DFT results

Compound	Method	Remark	Result
half-Heusler HfRuSb	RPBE	-	lattice parameter along the a axis 6.361 angstrom
the reaction cyclo[C(CHCH)CCHCHCH]* + O* → cyclo[C(CCH)CCHCHCH]* + OH* on Rh(211)	r2SCAN+rVV10//rev-vdW-DF2	not checked against measurements; the slab's lower magnetic state isn't used	ΔE_rxn (species adsorbed separately) -0.45 eV